DFT results

Compound & Space group & System & Method & Remark & Result \\
\hline
Mo$_5$B$_2$Si & I4/mcm, No. 140 & chromium replacing molybdenum (4-fold site), 5% Cr substitution & r²SCAN+rVV10 & - & average DOS within approximately ±0.4 eV of the Fermi level 0.602 states/eV per atom \\
NaAgSc2Te4 & P4/mmm & Br substituting for Te (next to 2 Ag and 4 Sc), 1 in 16 & LDA & - & average DOS within approximately ±0.4 eV of the Fermi level 0.315 states/eV per atom \\
CoNi$_3$Si$_2$ & Pmc2$_1$, No. 26 & arsenic replacing silicon (next to 4 Co and 6 Ni), substitution level 1/8 & PBEsol & - & average DOS within approximately ±0.4 eV of the Fermi level 0.493 states/eV per atom \\
NbMoN2 & P-6m2 & W substituting for Nb, 1 in 8 & PBEsol & - & average DOS within approximately ±0.4 eV of the Fermi level 0.421 states/eV per atom \\
NbMoRu$_2$ & P4/mmm, No. 123 & zirconium replacing niobium, substitution level 1/8 & PBE & - & average DOS within approximately ±0.4 eV of the Fermi level 1.053 states/eV per atom \\
ordered SnSSe$_{0.5}$Te$_{0.5}$ & P3m1, No. 156 & at a (0001) biaxial strain of +1%, indices referred to the ordered structure's axes & r²SCAN+rVV10 & - & average DOS within approximately ±0.4 eV of the Fermi level 0.202 states/eV per atom \\
ZrMoS$_4$ & P$\bar{6}$m2, No. 187 & neutral sulfur vacancy (next to 3 Mo), 24 atoms per supercell & GFN1-xTB (tight binding) & doubtful: it relaxed to a cell whose proportions differ from the given one's by over 8% & average DOS within approximately ±0.4 eV of the Fermi level 0.376 states/eV per atom \\
GeSi2C2Sn & Cm & - & PBE & - & average DOS within approximately ±0.4 eV of the Fermi level 0.227 states/eV per atom \\
Ga$_3$NPAs & P3m1, No. 156 & tellurium replacing phosphorus, substitution level 1/4 & LDA & - & average DOS within approximately ±0.4 eV of the Fermi level 0.093 states/eV per atom \\
SrMn$_2$As$_2$ & P$\bar{3}$m1, No. 164 & neutral antisite arsenic on the manganese sublattice, biaxially strained by -1.6% in the (0001) plane (ordered-cell indices), supercell of 30 atoms & PBE & - & average DOS within approximately ±0.4 eV of the Fermi level 0.324 states/eV per atom; spin polarization ratio near the Fermi energy -14.37 %; total spin moment m$_s$ of the cell 3.207 μB; largest on-site spin moment 3.510 μB \\
Ir & - & - & vdW-DF & - & average DOS within approximately ±0.4 eV of the Fermi level 0.877 states/eV per atom \\
In$_2$AsBi & - & selenium replacing arsenic in a sheet, 25% Se substitution & PBEsol+SOC & - & average DOS within approximately ±0.4 eV of the Fermi level 0.269 states/eV per atom \\
6R-TaS2 & R3m & neutral S vacancy (site 3 of 4), 24-atom cell & r²SCAN+rVV10 & - & average DOS within approximately ±0.4 eV of the Fermi level 0.506 states/eV per atom \\
TiMoN & I4$_1$md, No. 109 & - & LDA & - & average DOS within approximately ±0.4 eV of the Fermi level 0.744 states/eV per atom \\
Hf$_2$TiVO$_8$ & P2/m, No. 10 & neutral oxygen vacancy (next to 2 Hf and 1 Ti), 24 atoms per supercell & PBEsol & - & average DOS within approximately ±0.4 eV of the Fermi level 0.336 states/eV per atom; spin polarization ratio near the Fermi energy 86.24 %; total spin moment m$_s$ of the cell 4 μB; largest on-site spin moment 1.214 μB \\
NbSnS$_3$Se & Cm, No. 8 & antimony replacing sulfur (site 5 of 6), substitution level 1/18 & r²SCAN+D3(BJ) & - & average DOS within approximately ±0.4 eV of the Fermi level 0.268 states/eV per atom \\
VWMo$_2$Si$_8$ & I$\bar{4}$m2, No. 119 & - & r2SCAN & - & average DOS within approximately ±0.4 eV of the Fermi level 0.244 states/eV per atom \\
ordered WSi$_{0.5}$Ge$_{0.5}$ & Pmm2, No. 25 & neutral silicon vacancy, 32 atoms per supercell & PBE & - & average DOS within approximately ±0.4 eV of the Fermi level 0.453 states/eV per atom \\
rutile VO2 & P42/mnm & Bi substituting for V, 25% Bi & PBE & - & average DOS within approximately ±0.4 eV of the Fermi level 0.411 states/eV per atom; spin polarization ratio near the Fermi energy 80.00 %; total spin moment m$_s$ of the cell 2.008 μB; largest on-site spin moment 0.742 μB \\
KNaGa$_3$ & I4/mmm, No. 139 & - & PBE & - & average DOS within approximately ±0.4 eV of the Fermi level 0.187 states/eV per atom \\
Ga5N4As & Cm & - & LDA & - & average DOS within approximately ±0.4 eV of the Fermi level 0.052 states/eV per atom \\
Ir3Ge7-type Mo$_3$Sb$_7$ & - & tin replacing antimony (7-fold site), 3.57% Sn substitution & LDA & - & average DOS within approximately ±0.4 eV of the Fermi level 0.851 states/eV per atom \\
CoNiSi$_4$ & R$\bar{3}$m, No. 166 & neutral silicon vacancy (4-fold site), 24 atoms per supercell & PBE & - & average DOS within approximately ±0.4 eV of the Fermi level 0.322 states/eV per atom \\
Au$_4$PbSiP$_4$ & Amm2, No. 38 & - & WC & - & average DOS within approximately ±0.4 eV of the Fermi level 0.272 states/eV per atom \\
delta′-Ti$_2$N & I4$_1$/amd, No. 141 & neutral oxygen interstitial, 30 atoms per supercell & PBE & - & average DOS within approximately ±0.4 eV of the Fermi level 0.479 states/eV per atom \\
SnPtSe$_4$ & P2/m, No. 10 & indium replacing tin, substitution level 1/4 & r²SCAN+rVV10 & - & average DOS within approximately ±0.4 eV of the Fermi level 0.248 states/eV per atom \\
ZrNbC$_2$ & R$\bar{3}$m, No. 166 & manganese replacing niobium, substitution level 1/7 & LDA & - & average DOS within approximately ±0.4 eV of the Fermi level 0.327 states/eV per atom; spin polarization ratio near the Fermi energy -6.27 %; total spin moment m$_s$ of the cell 1.846 μB; largest on-site spin moment 1.990 μB \\
NbW$_3$Se$_8$ & Pmm2, No. 25 & phosphorus replacing selenium (site 1 of 4), 12.5% P substitution & r²SCAN+rVV10 & - & average DOS within approximately ±0.4 eV of the Fermi level 0.430 states/eV per atom \\
VTeSe & - & tantalum replacing vanadium in a sheet, 25% Ta substitution & r2SCAN & - & average DOS within approximately ±0.4 eV of the Fermi level 0.227 states/eV per atom; spin polarization ratio near the Fermi energy -15.00 %; total spin moment m$_s$ of the cell 3.976 μB; largest on-site spin moment 1.190 μB \\
CaIn2Si2 & P2 & As substituting for Si (5-fold site), 1 in 12 & r2SCAN & - & average DOS within approximately ±0.4 eV of the Fermi level 0.160 states/eV per atom \\
Mo & Im-3m & neutral N interstitial, 32-atom cell & r²SCAN+D3(BJ)-ATM & - & average DOS within approximately ±0.4 eV of the Fermi level 0.637 states/eV per atom \\
A15 Nb$_3$Ge & Pm$\bar{3}$n, No. 223 & - & r2SCAN & doubtful: the average over energy may be far from the value at the Fermi level itself, and can even change the other way & average DOS within approximately ±0.4 eV of the Fermi level 0.979 states/eV per atom \\